Simulation summary

## amorphous InGaZnO4, O atom (bonded to 2 In, 1 Ga and 1 Zn; 3.93 Å from the defect) at an O vacancy (charge +2; the missing O was bonded to 2 In and 1 Zn; nearest metals In at 2.0 Å, In at 2.1 Å, Zn at 2.8 Å, Zn at 3.5 Å and Ga at 3.6 Å)
LAK on r2SCAN geometries results
remark: such values missed their lab check; a learned potential made the glass; includes a lasting rearrangement of the glass
oxygen-17 quadrupolar coupling C_Q: 0.96 MHz

## amorphous multicomponent oxide with In, Ga and Zn cations in a mole ratio of 1:1:2, Zn atom (bonded to 3 O and 1 H; to 5 O without the defect; 1.67 Å from the defect) at an O vacancy holding one H (charge +1; as H on metal; the missing O was bonded to 1 Ga and 2 Zn; nearest metals Zn at 1.7 Å, Zn at 1.8 Å, Ga at 2.6 Å, Zn at 3.1 Å and Ga at 3.2 Å)
r2SCAN results
remark: such values missed their lab check; a learned potential made the glass
⁶⁷Zn quadrupole coupling constant (C_Q): 15.3 MHz
EFG asymmetry parameter η: 0.31

## reaction SiH2N(C(CH3)(NCH3))(CH3)* → Me-amd* + SiH2* on Sc/Si-terminated ScSi(010) (axes c < a < b), Me-amd: N,N'-dimethylacetamidinate
RPBE//rev-vdW-DF2 results
remark: the program warned about an electronic state
activation energy (E_a) relative to the adsorbed reactant state: 0.08 eV

## Hf(OtBu)4 adsorbed on bare Mo(110), coverage 0.65 per nm², intact
r2SCAN+rVV10 results
deformation energy of the substrate: 0.52 eV
E(adsorbate in adsorbed geometry) − E(relaxed free adsorbate): 4.13 eV
adsorbate-surface interaction energy E_int at the adsorbed geometry: -7.83 eV
nonlocal dispersion contribution to the adsorption energy: -1.90 eV

## Si dangling bond (three O back bonds) near the interface of SiO2 with the polar faces of 4H-SiC, 4.6 Å into the amorphous SiO2 from interface 1, the Si face, (0001), of 4H-SiC against SiO2, total charge 0, reaction: Si-H + NH3 → Si-NH2 + H2
r2SCAN+rVV10 results
remark: one path at one site in one model; an end point may not be fully relaxed; the path dips below its start; not checked against measurements
forward activation energy: 1.85 eV
reaction energy: -0.50 eV

## Si–O bond cleavage in SiF3-OSi(OH)3 (a cluster model of SiO2) by H2PO4⁻ in aqueous solution, 3 additional explicit water molecules, 1 M etchant, associative mechanism
r2SCAN-D4/SMD//B3LYP-D4 results
remark: this method missed its lab check
ΔG of adduct intermediate IM4 with respect to the separate reactants at 25 °C: -10.7 kJ mol⁻¹
relative Gibbs energy of transition state 5 (Si–O scission, 25 °C, separated reactants = 0): 3.5 kJ mol⁻¹
G(product complex) − G(separated reactants) at 25 °C: -23.8 kJ mol⁻¹

## HNMe2 adsorbed on hydroxylated hexagonal La2O3(0001), with 10.0 OH per nm², coverage 0.83 per nm², intact
HSE06-D3//r2SCAN+rVV10 results
remark: not checked against measurements; one of several forms of this termination; the surface is metastable, as it has a lower form; a bond of the surface opens
adsorption energy E_ads (negative = exothermic): -0.90 eV

## V_O near the a-Al2O3/a-In3GaZn2O8 interface, a-In3GaZn2O8 side, 6.7 Å from interface 2, site with 4 In nearest neighbors
HSE06 results
remark: one site in one model; one charge is only metastable; the glass itself may hold the carrier; the defect moves or rebonds away from this site; not converged with the cell's size; a lower structure may be missing; this method missed its lab check
E_t − E_v (+2/0), a-In3GaZn2O8: 2.86 eV
E_CBM(a-In3GaZn2O8) − ε(+2/0): -0.60 eV
E_t − E_v (+2/0), a-Al2O3: 3.33 eV
E_CBM(a-Al2O3) − ε(+2/0): 2.11 eV